First-principles data

Within r2SCAN+rVV10, a single Ru adatom on Mo(110) with 0.25 ML Ag substituted into the top layer (remark: the adatom is metastable, as it's lower once it enters or rearranges the surface; the added element's arrangement is assumed) is found to have an energy change on swapping places with a surface atom of -0.950 eV.
Within r2SCAN+rVV10, an isolated Cu adatom on Cu(100) with in-surface Sn at a concentration of 1/4 ML (remark: the adatom is partly embedded, or the surface buckles under it; probably depends on the cell's size; the added element's arrangement is assumed) is found to have an energy change on swapping places with a surface atom of -0.301 eV.
Within r2SCAN+rVV10, an individual Co atom on the (100) surface of Rh (remark: the program warned about an electronic state) is found to have an energy change on swapping places with a surface atom of 0.335 eV.
Within r2SCAN+rVV10, a single Cu adatom on W(110) with Si in a quarter of its top layer (remark: the added element's arrangement is assumed) is found to have an energy change on swapping places with a surface atom of -0.066 eV.
Within r2SCAN+rVV10, a single Mo adatom on Ta(110) with Sn in a quarter of its top layer (remark: the added element's arrangement is assumed) is found to have an energy change on swapping places with a surface atom of -1.707 eV.
a single Mo adatom on Co(0001) with 0.25 ML Ta substituted into the top layer was studied in RPBE (remark: the added element's arrangement is assumed), where its energy change on swapping places with a surface atom equals 0.606 eV.